Calculated properties

r2SCAN+rVV10 run on H-terminated InP(001)-(2×2), neutral Ge atom on In's site, one H per dimer, 1.39 nm² cell finished: mean distance from Ge in the second atomic layer to its bonded host neighbours = 2.49 angstrom, mean length of the Ge atom's bonds to the host (in the fourth atomic layer) = 2.35 Å, mean Ge-host bond distance (Ge in the 6th atomic layer) = 2.43 angstrom, mean length of the Ge atom's bonds to the host (in the eighth atomic layer) = 2.44 Å, mean length of the Ge atom's bonds to the host (in the tenth atomic layer) = 2.45 Å